DFT results

Q: What does r2SCAN give for a neutral vacancy on the carbon sublattice (site 1 of 3) in trigonal Nb5WC3N3 (P3m1, no. 156) (periodic cell with 48 atoms)?
A: The electronic DOS in a window of about ±0.4 eV centered on the Fermi energy is 0.329 states/eV per atom.

Task: estimate the LDA result for a cadmium substitutional on aluminum in hexagonal Ti6AlAs2 (P-62m, no. 189) (x_Cd = 25%).
Answer: electronic DOS in a window of about ±0.4 eV centered on the Fermi energy 0.778 states/eV per atom

Task: estimate the r2SCAN result for monoclinic BaY2Se3 (C2/m, no. 12).
Answer: electronic DOS in a window of about ±0.4 eV centered on the Fermi energy 0.410 states/eV per atom

Q: What does r2SCAN give for a sheet of Bi3Te4 (remark: doubtful)?
A: The electronic DOS in a window of about ±0.4 eV centered on the Fermi energy is 0.422 states/eV per atom.

Task: estimate the vdW-DF2 result for a neutral Ti vacancy (site 2 of 3) in TiCu2Al (P4mm) (48-atom cell).
Answer: electronic DOS in a window of about ±0.4 eV centered on the Fermi energy 0.603 states/eV per atom

Q: What does optB88-vdW give for Hf substituting for Ta (site 3 of 3) in Ta5Mo4 (P-3m1) (1 in 20) (remark: doubtful: it includes the strain energy of another functional's geometry)?
A: The substitution energy E_sub is 0.46 eV.

Q: What does r2SCAN give for Cl substituting for S (site 6 of 7) in MgCd2Zn4S7 (Cm) (1 in 14)?
A: The computed largest energy gap near the Fermi level is 1.821 eV and the computed E_LUMO − E_HOMO is 0.000 eV.

Task: estimate the vdW-DF2 result for hexagonal SrGa5 (P6/mmm, no. 191) (remark: doubtful: it includes the strain energy of another functional's geometry).
Answer: ΔE_f -0.13 eV atom⁻¹

Task: estimate the r2SCAN result for an aluminum substitutional on platinum in CaCl2-type PtO2 (1 out of 8) (remark: doubtful).
Answer: net spin magnetisation per cell 0.218 Bohr magnetons and largest local magnetic moment (spin contribution) 0.018 Bohr magnetons

Q: What does r2SCAN+SOC give for monoclinic Ta3V2C5(100) (C2/m, no. 12) (13.3 Å thick film)?
A: The work function φ is 4.26 eV.

Task: estimate the r2SCAN result for cubic RuCuAl2(110) (Fm-3m, no. 225) (8.4 Å thick film).
Answer: work function φ 4.79 eV

Q: What does PBEsol give for tetragonal Ta4Co5(100) (I4/mmm, no. 139) (12.0 Å thick film)?
A: The electronic DOS in a window of about ±0.2 eV centered on the Fermi energy is 0.976 states/eV per atom.

Q: What does r2SCAN give for Hf2NbC3 (P-3m1)?
A: The electronic DOS in a window of about ±0.4 eV centered on the Fermi energy is 0.236 states/eV per atom.

Q: What does PBEsol give for rhombohedral Mg2Cd3SSe4(11-20) (R3m, no. 160) (6.3 Å thick film)?
A: The γ_surf is 0.44 J/m².

Task: estimate the HSE06 result for tetragonal Cs2FeF4 (I4/mmm, no. 139).
Answer: CBM effective mass 0.45 m₀

Q: What does r2SCAN give for a platinum substitutional on indium (4-fold site) in tetragonal In3S4 (I4_1/amd, no. 141) (1 out of 12)?
A: The lattice parameter a is 7.710 Å, the lattice constant c is 10.86 Å, the mean dopant–neighbour distance over the 4 closest atoms is 2.399 Å and the per-atom volume change ΔV/V_0 is -4.233 %.

Q: What does r2SCAN give for tetragonal ZrVGe(001) (I4/mmm, no. 139) (21.6 Å thick film)?
A: The electronic DOS in a window of about ±0.2 eV centered on the Fermi energy is 0.537 states/eV per atom.

Task: estimate the HSE06 result for tetragonal Ta3WMo2(101) (P4/mmm, no. 123) (9.1 Å thick film).
Answer: work function φ 3.76 eV

Q: What does optB86b-vdW give for orthorhombic Zn2CdTe3(100) (Cmc2_1, no. 36) (19.7 Å thick film)?
A: The EA is 4.06 eV.

Q: What does LDA give for rhombohedral PbSnTe2(11-20) (R-3m, no. 166) (11.2 Å thick film)?
A: The ionization potential (IP) is 4.63 eV.

Q: What does HISS give for tetragonal HfTa5Mo4(101) (P4/mmm, no. 123) (6.3 Å thick film)?
A: The work function φ is 3.76 eV.

Task: estimate the r2SCAN result for the (100) surface of HfTi2N (Cmmm) (11.4 Å film).
Answer: computed bandgap energy 0.00 eV

Task: estimate the r2SCAN result for a rubidium substitutional on cesium (site 2 of 3) in tetragonal Cs3KS2 (P-4m2, no. 115) (1 out of 12).
Answer: substitution energy E_sub 0.06 eV

Q: What does HSE06 give for orthorhombic HfPt3Pd4(100) (Immm, no. 71) (9.8 Å thick film)?
A: The electronic DOS in a window of about ±0.2 eV centered on the Fermi energy is 0.532 states/eV per atom.